compound	system	functional	remark	thermochemical threshold energy at 0 K [eV]
gas-phase dissociative ionization e⁻ + Hdmap → CH3CH(CH2)OH + NMe2⁺ (rearranged) + 2 e⁻	parent molecule: 1-dimethylamino-2-propanol	PBE0-D3(BJ)//ωB97X-D3(BJ)	-	9.17
the gas-phase dissociative ionization e⁻ + VCl3(NEt2) → VCl2(NEt2)⁺ + Cl + 2 e⁻	-	r2SCAN-D4//ωB97X-D3(BJ)	not checked against measurements	11.14